Calculated properties

romarchite (SnO) was studied in PBEsol+D3, where its DOS near EF (about ±0.2 eV) equals 0.041 states/eV per atom.
The (100) surface of Hf2Al3 (Fdd2) (9.5 Å film) was studied in LDA, where its DOS near EF (about ±0.2 eV) equals 0.734 states/eV per atom.
Within PBE, B2 RuZr (110) (film thickness 13.7 Å) is found to have a DOS near EF (about ±0.2 eV) of 0.601 states/eV per atom.
Within r²SCAN, a (0001) film of TaSi2 (~9 Å thick) is found to have a DOS near EF (about ±0.2 eV) of 0.743 states/eV per atom.
Within r2SCAN+D3(BJ)-ATM, a sheet of MoReS4 (C2/m) (5 layers) is found to have a DOS near EF (about ±0.2 eV) of 0.432 states/eV per atom.
Within r²SCAN, CrTi2Zr2N5 (010) (Immm) (film thickness 4.4 Å) is found to have a DOS near EF (about ±0.2 eV) of 0.514 states/eV per atom, a spin polarization near the Fermi level of 5.77 % and a largest local magnetic moment (spin contribution) of 3.029 Bohr magnetons.
IrNiGe2 (P21/m) was studied in r²SCAN, where its DOS near EF (about ±0.2 eV) equals 0.244 states/eV per atom.
The (111) surface of L12 TiCo3 (Pm-3m) (8.2 Å film) was studied in PBEsol (remark: doubtful), where its DOS near EF (about ±0.2 eV) equals 1.021 states/eV per atom and its spin polarization near the Fermi level equals -61.45 %.
A (10-10) film of Sc2Pb (about 9 Å thick, with Hf for the outermost Sc) was studied in WC, where its DOS near EF (about ±0.2 eV) equals 1.536 states/eV per atom.
Within PBE, a (100) film of MoTa (approximately 10 Å thick, with Ti on the outermost Ta sites) is found to have a DOS near EF (about ±0.2 eV) of 1.240 states/eV per atom.
Within PW91+SOC, SnSi2 (110) (I4/mmm) (film thickness 4.7 Å) (remark: doubtful: the k-mesh, or the interpolation on it, may be too coarse) is found to have a DOS near EF (about ±0.2 eV) of 0.529 states/eV per atom.
Within PBEsol, PdPtSi (10-10) (P-62m) (film thickness 22.2 Å) is found to have a DOS near EF (about ±0.2 eV) of 0.221 states/eV per atom.
Within PW91, CoAgCaAs2 (I-4m2) (remark: not the ground state) is found to have a DOS near EF (about ±0.2 eV) of 0.747 states/eV per atom.
Within LDA, PbTaS2 (11-20) (P63/mmc) (film thickness 8.2 Å) (remark: doubtful) is found to have a DOS near EF (about ±0.2 eV) of 0.521 states/eV per atom.
SbGaSe2Te (R3m) was studied in LDA, where its DOS near EF (about ±0.2 eV) equals 0.177 states/eV per atom.
Within PBE, HfTiSi2 (Pmc21) is found to have a DOS near EF (about ±0.2 eV) of 0.280 states/eV per atom.
Within PBEsol, HgNa (001) (Cmcm) (film thickness 8.0 Å) is found to have a DOS near EF (about ±0.2 eV) of 0.392 states/eV per atom.
Ag (Fm-3m) was studied in PBE, where its DOS near EF (about ±0.2 eV) equals 0.274 states/eV per atom and its Fermi velocity averaged over the Fermi surface equals 13.92 10⁵ m/s.
Within PBE, a (110) film of ZnPtSc2 (~9 Å thick) is found to have a DOS near EF (about ±0.2 eV) of 0.768 states/eV per atom.
Within PBEsol, CdMg3 (111) (Pm-3m) (film thickness 10.2 Å) is found to have a DOS near EF (about ±0.2 eV) of 0.480 states/eV per atom.
MgBaSi (100) (P4/nmm) (film thickness 11.5 Å) was studied in r2SCAN+rVV10, where its DOS near EF (about ±0.2 eV) equals 0.192 states/eV per atom.
hcp Co (0001) (film thickness 13.9 Å) was studied in PBEsol, where its DOS near EF (about ±0.2 eV) equals 0.865 states/eV per atom, its spin polarization near the Fermi level equals -63.50 % and its largest local magnetic moment (spin contribution) equals 1.671 Bohr magnetons.
Within rSCAN, a sheet of CuSnS2 (P4mm) (3 ML) (remark: doubtful: the k-mesh, or the interpolation on it, may be too coarse) is found to have a DOS near EF (about ±0.2 eV) of 0.359 states/eV per atom.
Within PBE, Al2NiPt (100) (Pmn21) (film thickness 8.3 Å) is found to have a DOS near EF (about ±0.2 eV) of 0.449 states/eV per atom.